r2SCAN-D4//ωB97X-D3(BJ) predicts that the gas-phase ligand-exchange reaction Ir(CH2CHCH2)(CO)3 + AlCl3 → IrCl(CO)3 + Al(CH2CHCH2)Cl2 (remark: not checked against measurements) has a molar reaction enthalpy ΔrH at T = 298 K of 81.9 kJ mol⁻¹. r2SCAN + a Boltzmann size-effect model predicts that Pt5AgSi in P4/mmm (monocrystalline with (100) top facet, current flow along [010], zero surface specularity) (remark: not checked against measurements; its bulk resistivity comes from a calculation that missed its lab check) has an electrical resistivity as a 5 nm thin film at 295 K of 23.2 μΩ cm, an electrical resistivity as a 10 nm thin film at 295 K of 18.3 μΩ cm and an electrical resistivity as a 20 nm thin film at 295 K of 15.4 μΩ cm.